When SiO2 [P6222] (+2% biaxial strain in the (11-20) plane, other dimensions held) is calculated with r2SCAN+D4, the calculated band gap is 6.09 eV. In the lab, unstrained SiO2 (quartz, P3121) shows a band gap of 9.0 eV (approximate).
When SnSiO4 [C2] (+1.6% uniaxial strain along [010]) is calculated with HSE06@PBE, the calculated band gap is 4.82 eV.